DFT results

optB88-vdW//rev-vdW-DF2 gives the reaction MoH2Cp2* → MoH2(Cp)* + (Cp)* on Mo(110) precovered with 1.7 (Cp) per nm² (1.75 nm² cell) (remark: the same calculation in rev-vdW-DF2 missed its lab check on clean surfaces' barriers) a transition-state energy relative to the gas-phase reactant of -3.73 eV.

RPBE//rev-vdW-DF2 gives H2O2(ad) → 2 OH(ad) on Rh(111) (PF3 precoverage: 3.0 nm⁻²) (1.01 nm² of surface per periodic cell) (remark: any barrier to entering the layer is left out) a transition-state energy relative to the gas-phase reactant of 0.21 eV.